- monoclinic hafnia, substitutional Au on the Hf site, net spin 1 μB at charge -2 and 0 μB at charge -3: DFT (r2SCAN) (remark: it has rearranged away from the named sites) mass-weighted atomic displacement between the relaxed -2 and -3 charge states 13.84 amu^½ Å, largest atomic displacement between the -2 and -3 charge states 0.96 Å
- bare Cu(111), ordered monolayer of the phosphonic acid C6H7O3P (R-PO(OH)2 → RPO3* + H2, R = phenyl), 3.64 molecules per nm², 1 per cell: rev-vdW-DF2 (remark: not checked against measurements) ΔE_rxn per molecule (vs uncoated surface + gas, negative if favourable) -0.55 eV, energy change per unit area on reaction of the gas with the uncoated surface (negative if energy is released) -2.0 eV/nm², work function of the bare surface 5.07 eV
- splitting of adsorbed SiH3Br into adsorbed SiH2Br and one hydrogen adatom on the silicon-terminated (10-11) plane of hexagonal MoSi2: harmonic transition-state theory on r²SCAN+rVV10//rev-vdW-DF2 (remark: the same calculation in rev-vdW-DF2 missed its lab check on barriers; the saddle is mainly another motion than the bond's breaking; further bonds break past the saddle) log10 of the forward rate constant in s⁻¹ at 200 °C 9.7, log10 of the forward rate constant in s⁻¹ at 300 °C 10.1, log10 of the forward rate constant in s⁻¹ at 400 °C 10.3, lg(k_rev/s⁻¹) at 300 °C, site-normalised, unit coverages 2.2, log10 γ at 300 °C, γ = reaction probability per gas-surface collision -2.1
- polar orthorhombic (Pca21) ZrO2 with Te on 6.25% of the cation sites, stress-free, one quasi-random Zr30Te2O64 cell: r²SCAN+rVV10 crystal density 6.089 g/cm3, effective polar phonon frequency 303 1/cm